Computed values

one-shot HSE06 on r2SCAN+rVV10 orbitals and geometries run on freestanding (111)-oriented cubic Fm-3m HfO2 thin film with a thickness of 8 cation layers, pristine surface, fixed symmetry (remark: this method missed its lab check; keeps its phase only while its symmetry is held; the k-mesh can miss a band edge) finished: ionisation energy (from the bulk band edge, mean of both faces) = 7.90 eV
r2SCAN meta-GGA run on diffusion of the pair of substitutional O and a vacancy on N sites along the Σ3 (111)[1-10] symmetric tilt grain boundary in rock-salt TiN (remark: not checked against measurements) finished: migration barrier (along [1-10]) = 3.09 eV, migration barrier (along [11-2]) = 3.09 eV, migration barrier in the easiest direction minus the bulk's = -0.32 eV, migration barrier in the easiest direction minus the bulk's, plus the segregation energy = -0.54 eV
r2SCAN meta-GGA run on substitutional nitrogen impurity (N_O) in amorphous InGaZnO4 prepared by melt quenching at 270 K/ps, oxygen position formerly bound to one gallium (1.89 Å) and three zinc atoms (2.04, 2.04, 2.10 Å) (remark: a learned potential made the glass; not checked against measurements, and a related check on crystals missed; a single hole may be bound too weakly; one site in one model; may include the glass's own relaxation) finished: effective correlation energy U = -0.04 eV
rev-vdW-DF2//r2SCAN+rVV10 run on Ge(110):Cl, neutral Si atom on Ge's site, periodic surface cell, 1.36 nm² (remark: r2SCAN+rVV10 missed its lab check; includes the strain of a crowded layer) finished: segregation energy from the sixth atomic layer to the top atomic layer (negative if favourable) = -0.42 eV, segregation energy from the sixth atomic layer to the second atomic layer (negative if favourable) = -0.16 eV, segregation energy from the sixth atomic layer to the third atomic layer (negative if favourable) = 0.00 eV, segregation energy from the sixth atomic layer to the fourth atomic layer (negative if favourable) = 0.00 eV
rev-vdW-DF2//r2SCAN+rVV10 run on amorphous Si3N4, surface groups: 4.3 NH2/nm² + 4.3 NH/nm², HfCl4 adsorbed on a full inhibitor layer of benzoic acid (bound by PhCOOH + NH2* → C7H5O2* + NH3; 4.3 per nm²), simulation cell cross-section 1.16 nm² (remark: not checked against measurements; one patch of a glass that a learned potential made; the slab has a lower form) finished: molecular adsorption energy (negative if bound) = -0.33 eV
ωB97X-D3(BJ) run on reactant complex of the gas-phase reaction MoOF4 + cyclo[NHSiH2NHSiH2] → MoO(cyclo[NSiH2NHSiH2])F3 + HF, singlet; second reactant: a molecular model of a silazane ring of two Si; surface modeled: silicon nitride finished: total Hirshfeld charge on the first reactant's atoms = -0.13 e
ωB97M-V//ωB97X-D3(BJ) run on gas-phase reaction WO2I⁻ → WOI⁻ + O (remark: not checked against measurements; spin-contaminated; a ground state's spin is unsure) finished: dissociation energy at 0 K = 7.61 eV
HSE06 (partly with r2SCAN force constants) + T-matrix and Boltzmann transport run on alpha-alumina (space group R-3c), Sr dopant on an Al site, defect charge -1, with off-site relaxation of Sr, no phonon scattering by electrons or holes, mean over crystal directions (remark: the same calculation in r2SCAN missed its lab check on dopants that give free carriers; the defect's scattering is probably a little low) finished: lattice thermal conductivity at 300 K (1e17 defects/cm³) = 37.3 W/(m K), lattice thermal conductivity at 300 K (1e18 defects/cm³) = 37.1 W/(m K), lattice thermal conductivity at 300 K (1e19 defects/cm³) = 35.2 W/(m K), lattice thermal conductivity at 300 K (1e20 defects/cm³) = 26.5 W/(m K), lattice thermal conductivity at 300 K (1e21 defects/cm³) = 12.9 W/(m K)
harmonic transition-state theory on RPBE//rev-vdW-DF2 run on reaction Ru(cymene)(tmm)* → Ru(cymene)* + tmm* on Ru(0001), cymene: p-cymene, tmm: trimethylenemethane (remark: the path may rise further; only an estimate, as no saddle converged; the reactant is unbound in this method, so this means little) finished: log10 of the forward rate constant in s⁻¹ (200 °C) = 3.0, log10 of the forward rate constant in s⁻¹ (300 °C) = 4.8, log10 of the forward rate constant in s⁻¹ (400 °C) = 6.0
RPBE//r2SCAN+rVV10 run on bulk solid phase of NiCl2 (space group R-3m), etch reaction NiCl2(s) + dmpe(g) → NiCl2(dmpe)(g) (dmpe = 1,2-bis(dimethylphosphino)ethane) (remark: only r2SCAN+rVV10 has a lab check's verdict; another spin state is close in energy) finished: overall reaction energy per atom removed = -1.60 eV
ωB97M-V//ωB97X-D3(BJ) run on gas-phase ion-pair formation e⁻ + MoO(Me-amd)2 → MoO(Me-amd)⁺ + Me-amd⁻ + e⁻, Me-amd: N,N'-dimethylacetamidinato (remark: not checked against measurements) finished: thermochemical threshold energy at 0 K = 9.24 eV
HSE06 hybrid DFT run on Si dangling bond (three Si back bonds) near the interface of ZrO2/SiO2/Si(001), at a depth of 0.6 Å in Si, measured from interface 1 between its upper (001) face and SiO2 (remark: one site in one model) finished: net spin moment (charge state +1) = 0.00 μB, length of the Si atom's shortest bond, to Si (charge state +1) = 2.301 Å, intrinsic atomic orbital (IAO) charge of the Si atom (charge state +1) = 0.18 e
HSE06 hybrid DFT run on zinc-blende GaP (space group F-43m), Si on Ga's site next to a vacancy of P, in its lowest form at each charge (remark: the pair may not be bound; not checked against measurements) finished: relaxation volume (charge +2, Fermi level at the valence band top) = 2.2 Å³, relaxation volume (charge +2, Fermi level at the conduction band bottom) = -4.2 Å³, slope of the formation energy with tensile biaxial strain in the (001) plane (charge +2, Fermi level at the valence band top) = -14 meV/%, slope of the formation energy with tensile strain under uniaxial stress along [110] (charge +2, Fermi level at the valence band top, minimum over orientations) = -10 meV/%, slope of the formation energy with tensile strain under uniaxial stress along [110] (charge +2, Fermi level at the valence band top, maximum over orientations) = -3 meV/%
rev-vdW-DF2 run on reaction Rh(cod)(Cp)* → Rh(cyclo[CH2CH2CHCHCH2CHCHCH])(Cp)* + H* on Rh(111) precovered with 5.1 O per nm², 1.57 nm² cell, cod: 1,5-cyclooctadiene finished: C-H distance in the transition state (breaking bond) = 1.60 Å, magnitude of the transition state's imaginary frequency (rigid slab) = 796 cm-1, net Bader charge on the adsorbate in the transition state = 0.45 e, zero-point correction to the forward barrier = -0.11 eV
r2SCAN+rVV10 run on free-standing (111) slab of polar orthorhombic (Pca21) ZrO2 with 5 cation layers, bulk P along [001], H2O surface density of 3 per 46 Å² on each of the two faces (remark: not checked against measurements; sensitive to the arrangement of H; the k-mesh can miss a band edge) finished: ionisation energy (polarization's positive face) = 5.30 eV, ionisation energy (polarization's negative face) = 7.03 eV, electron affinity (polarization's positive face) = 1.70 eV, electron affinity (polarization's negative face) = 3.43 eV, calculated band gap (counting any surface states) = 3.59 eV
RPBE + defect scattering theory run on Ni2Al3 (space group P-3m1), Ti dopant on an Al site, 2d Wyckoff site of Al (remark: not checked against measurements) finished: residual resistivity in the dilute limit (averaged over directions) = 14.8 μΩ cm per at.%
B2GP-PLYP-D3(BJ)//ωB97X-D3(BJ) run on gas-phase dissociative electron attachment e⁻ + EtCOOH → CH3CH2CO2 + H⁻, parent molecule: propionic acid (remark: not checked against measurements) finished: thermochemical threshold energy at 0 K = 4.12 eV
transition-state theory with Eckart tunneling on ωB97M-V//ωB97X-D3(BJ) run on the gas-phase reaction WCl5 + C6H5OH → W(OC6H5)Cl4 + HCl, second reactant: a molecular model of a phenolic hydroxyl; surface modeled: an oxidised carbon mask, or a resist (remark: not checked against measurements; strong spin-orbit coupling is left out) finished: log10 of the rate constant in cm³ molecule⁻¹ s⁻¹ (100 °C, high-pressure limit) = -16.0, log10 of the rate constant in cm³ molecule⁻¹ s⁻¹ (200 °C, high-pressure limit) = -15.9, log10 of the rate constant in cm³ molecule⁻¹ s⁻¹ (300 °C, high-pressure limit) = -15.8, log10 of the rate constant in cm³ molecule⁻¹ s⁻¹ (400 °C, high-pressure limit) = -15.7
r2SCAN ΔSCF on r2SCAN+rVV10 geometries run on amorphous SiO2 with 4.1 OH groups/nm², Si atom (in a molecule with no bond to the surface; bonded to 3 Cl and Si; one of 2 alike) of intact adsorbed Si2Cl6, at a coverage of 0.69/nm² (remark: not checked against measurements; one small patch, and a learned potential made the glass; the surface is metastable, as it has a lower form) finished: core-level Si 2p3/2 binding-energy shift (relative to Si bonded to 3 Cl and Si in gaseous Si2Cl6) = -0.55 eV, initial-state part of the Si 2p3/2 shift (relative to Si bonded to 3 Cl and Si in gaseous Si2Cl6) = 0.10 eV, final-state (screening) part of the Si 2p3/2 shift (relative to Si bonded to 3 Cl and Si in gaseous Si2Cl6) = -0.65 eV
r2SCAN with semicore states run on amorphous In-Ga-Zn oxide (In:Ga:Zn = 4:1:1), In atom (bonded to 6 O at 2.06 to 2.42 Å), defect-free, quenched sample 4 (remark: such values missed their lab check, which had only other elements; a learned potential made the glass) finished: quadrupole coupling C_Q of ¹¹⁵In = -339 MHz
rev-vdW-DF2 run on MoO2Cl2* → MoO2Cl* + Cl* on Mo(321) precovered with 10.8 O/nm², cell cross-section 1.11 nm^2 (remark: this method missed its lab check on clean surfaces' barriers; the layer rearranges into a higher form than its reference, and a lower one may exist; further bonds break past the saddle) finished: energy of the transition state relative to the gas-phase reactant = -2.45 eV
r2SCAN meta-GGA run on amorphous phase of In-Ga-Zn-O with 1:1:4 cation stoichiometry, O atom (neighbours Ga at 1.87 Å (which has 4 O), Zn at 2.04 Å (4 O), In at 2.18 Å (5 O), Zn at 2.23 Å (5 O)), pristine structure from quench run 3 (remark: not checked against measurements; a learned potential made the glass) finished: initial-state O 1s binding-energy shift (relative to its element's mean in the defect-free film) = 0.18 eV
HSE06 on r2SCAN geometries run on amorphous phase of In-Ga-Zn-O with 3:2:1 cation stoichiometry, Ga atom (bonded to 5 O; 3.31 Å from the defect) at interstitial H (charge -1; as H on metal; nearest metals In at 1.9 Å, In at 1.9 Å, Zn at 2.7 Å, In at 3.2 Å and In at 3.3 Å) (remark: such values missed their lab check; a learned potential made the glass; usually not the lowest form at this charge) finished: quadrupole coupling C_Q of ⁷¹Ga = 9.2 MHz
r2SCAN ΔSCF on r2SCAN+rVV10 geometries run on W(110) (clean surface), Cl atom (bonded to 3 W of the surface; one of 3 alike) of reacted SiCl4 (split into ClSi (on W) and 3 × Cl (on W)), at a coverage of 0.88/nm² (remark: its lab check passed, but had no case like this; other products may be lower) finished: core-level Cl 2p3/2 binding energy (from the Fermi level, calibrated to one measured line) = 199.53 eV
PBE0-D3(BJ)//ωB97X-D3(BJ) run on the gas-phase dissociative ionization e⁻ + Hf(NMe2)2(OiPr) → Hf(NMe2)(OiPr) + NMe2⁺ + 2 e⁻ (remark: not checked against measurements; a ground state's spin is unsure; the ion is taken intact, though it has a lower isomer) finished: thermochemical threshold energy at 0 K = 12.44 eV
HSE06-D3(BJ)//r2SCAN+rVV10 run on F-Si(100) surface (2×1, 1 F on each dimer atom), etch step (*Si)2SiF2 + HCl(g) → (*Si)SiClF2 + *SiH (HCl breaking the Si-Si back bond; once the site has reacted with 1 F2), supercell cross-section 1.18 nm² (remark: not checked against measurements) finished: adsorption energy before reaction (negative if bound) = -0.19 eV, reaction energy (from the separated reactants to the product) = -0.68 eV
DD-PBE0 run on interstitial H in amorphous Ga-Zn-O with an Ga/Zn atomic ratio of 2/1 (remark: a learned potential made the glass; leaves out levels buried in the valence band) finished: standard deviation over sites of the filled Kohn-Sham level of H (charge -1) = 0.31 eV
HSE06 + transition-state theory with a kT/h prefactor run on Si dangling bond (backed by one Ge, one O and one Si) near the interface of HfO2/SiO2 on Si0.75Ge0.25(001) strained to Si, 0.6 Å into the Si0.75Ge0.25 from interface 1, the upper (001) face of Si0.75Ge0.25 against SiO2, total charge 0, reaction: Si-H + NH3 → Si-NH2 + H2 (remark: one path at one site in one model; an end point may not be fully relaxed; more than one step, with one saddle converged; the path dips below its end; the products have a lower arrangement; not checked against measurements) finished: log10 of the zero-point-corrected reverse rate per second (at 125 °C) = -0.6, log10 of the zero-point-corrected reverse rate per second (at 400 °C) = 5.2
harmonic transition-state theory on RPBE//rev-vdW-DF2 run on reaction Mo((CH3)3CN)2(N(CH3)2)2(NH)* + H* → Mo((CH3)3CN)2(N(CH3)2)(NH)* + HN(CH3)2* on Mo/N-terminated β-Mo2N(001) finished: log10 of the forward rate constant in s⁻¹ (200 °C, per site at unit coverages) = -3.0, log10 of the forward rate constant in s⁻¹ (300 °C, per site at unit coverages) = -0.1, log10 of the forward rate constant in s⁻¹ (400 °C, per site at unit coverages) = 2.0
ωB97M-V//ωB97X-D3(BJ) run on gaseous MoCp(NH2)⁻, doublet, anion of: amido(cyclopentadienyl)molybdenum finished: electronic energy of the quartet relative to the doublet = 0.38 eV
DFT-LDA run on HfO2:Si (Pca2₁, Si on 3.12% of cation sites), stress-free cell, one SQS of composition Hf31SiO64, uniform +P to -P reversal, polar ↔ spacer layers (remark: the same calculation in r2SCAN+rVV10 missed its lab check; another path to the same state is lower; real films switch at far lower fields) finished: intrinsic coercive field from the path's steepest slope (forward) = 18.2 MV/cm, intrinsic coercive field from the path's steepest slope (backward) = 18.2 MV/cm
LAK on r2SCAN geometries run on amorphous In-Zn-O with In:Zn = 2:1, H atom (neighbours Zn at 1.72 Å (which has 3 O), In at 1.82 Å (4 O); nearest O at 2.47 and 2.65 Å) at interstitial H (charge -1; as H on metal; nearest metals Zn at 1.7 Å, In at 1.8 Å, Zn at 3.0 Å, In at 3.2 Å and In at 3.3 Å) (remark: such values missed their lab check, which had only other elements; a learned potential made the glass; usually not the lowest form at this charge) finished: quadrupole coupling C_Q of ²H = 0.077 MHz, field-gradient asymmetry η = 0.19